CdSnO₃ (cadmium metastannate) (R3c) by HSE06 (remark: doubtful: it includes the strain energy of another functional's geometry) -> energy relative to the R-3 structure 25.51 meV/atom